DFT results

compound & symmetry & case & lab value & method & result \\
\hline
delafossite AgCoO$_2$(01$\bar{1}$2) & R$\bar{3}$m, no. 166 & - & - & band alignment in G0W0 (on r2SCAN's bands) & E$_{vac}$ − E$_{VBM}$ at the G0W0 level 5.50 eV; E$_{vac}$ − E$_{CBM}$ (G0W0, most stable face) 3.97 eV \\
LaWO$_4$Cl(100) & Pnma, no. 62 & - & - & band alignment in G0W0 (on r2SCAN's bands) & E$_{vac}$ − E$_{VBM}$ at the G0W0 level 10.11 eV; E$_{vac}$ − E$_{CBM}$ (G0W0, most stable face) 4.57 eV \\
BaSbO$_2$I(010) & Cmcm, no. 63 & - & - & band alignment in G0W0 (on r2SCAN's bands) & E$_{vac}$ − E$_{VBM}$ at the G0W0 level 7.54 eV; E$_{vac}$ − E$_{CBM}$ (G0W0, most stable face) 3.26 eV \\
SmSI-type HfNCl(0001) & - & - & - & band alignment in G0W0 (on r2SCAN's bands) & E$_{vac}$ − E$_{VBM}$ at the G0W0 level 7.64 eV; E$_{vac}$ − E$_{CBM}$ (G0W0, most stable face) 4.08 eV \\
HgInGaS4 & I-4 & (100) surface & - & G0W0 from r2SCAN, with the vacuum from r2SCAN & E$_{vac}$ − E$_{VBM}$ at the G0W0 level 7.99 eV; electron affinity from one-shot GW 5.33 eV \\
CsLiO(100) & Cmce, no. 64 & - & - & band alignment in G0W0 (on r2SCAN's bands) & E$_{vac}$ − E$_{VBM}$ at the G0W0 level 2.98 eV; electron affinity from one-shot GW -1.31 eV \\
chalcopyrite CuBSe2 & I-42d & (110) surface & - & band alignment in G0W0 (on r2SCAN's bands) & E$_{vac}$ − E$_{VBM}$ at the G0W0 level 5.43 eV; electron affinity from one-shot GW 3.18 eV \\
YOBr(001) & P4/nmm, no. 129 & - & - & band alignment in G0W0 (on r2SCAN's bands) & E$_{vac}$ − E$_{VBM}$ at the G0W0 level 8.90 eV; E$_{vac}$ − E$_{CBM}$ (G0W0, most stable face) 2.12 eV \\
BeWO$_4$(100) & I$\bar{4}$, no. 82 & against: GaAs & - & band alignment in G0W0 (on r2SCAN's bands) & E$_{vac}$ − E$_{VBM}$ at the G0W0 level 10.69 eV; electron affinity from one-shot GW 2.72 eV; G₀W₀ CBO vs. GaAs 1.44 eV; G0W0 valence band offset (hole barrier) from GaAs 4.96 eV; G0W0 limiting barrier height from GaAs 1.44 eV \\
TlZnGaS$_4$(001) & I$\bar{4}$, no. 82 & - & - & band alignment in G0W0 (on r2SCAN's bands) & E$_{vac}$ − E$_{VBM}$ at the G0W0 level 6.07 eV; E$_{vac}$ − E$_{CBM}$ (G0W0, most stable face) 3.76 eV \\
ZnS(001) & P4/nmm, no. 129 & - & ZnS (cubic, F-43m): electron affinity 3.9 eV (298 K); ZnS (phase not stated): ionisation energy 7.5 eV & band alignment in G0W0 (on r2SCAN's bands) & E$_{vac}$ − E$_{VBM}$ at the G0W0 level 7.31 eV; E$_{vac}$ − E$_{CBM}$ (G0W0, most stable face) 3.90 eV \\
PbZrMo$_2$S$_6$(0001) & P6$_3$/mcm, no. 193 & - & - & G0W0 from r2SCAN, with the vacuum from r2SCAN & E$_{vac}$ − E$_{VBM}$ at the G0W0 level 4.31 eV; electron affinity from one-shot GW 3.37 eV \\
TlBO$_3$(10$\bar{1}$4) & R$\bar{3}$c, no. 167 & - & - & band alignment in G0W0 (on r2SCAN's bands) & E$_{vac}$ − E$_{VBM}$ at the G0W0 level 8.22 eV; electron affinity from one-shot GW 5.61 eV \\
NbReO$_6$(01$\bar{1}$5) & R3, no. 146 & - & - & band alignment in G0W0 (on r2SCAN's bands) & E$_{vac}$ − E$_{VBM}$ at the G0W0 level 9.03 eV; E$_{vac}$ − E$_{CBM}$ (G0W0, most stable face) 5.74 eV \\
TlSbF$_8$(1$\bar{1}$0) & P$\bar{1}$, no. 2 & - & - & band alignment in G0W0 (on r2SCAN's bands) & E$_{vac}$ − E$_{VBM}$ at the G0W0 level 12.48 eV; E$_{vac}$ − E$_{CBM}$ (G0W0, most stable face) 5.65 eV \\
ZnSbO2Cl & Cmcm & (010) surface & - & band alignment in G0W0 (on r2SCAN's bands) & E$_{vac}$ − E$_{VBM}$ at the G0W0 level 9.30 eV; electron affinity from one-shot GW 4.76 eV \\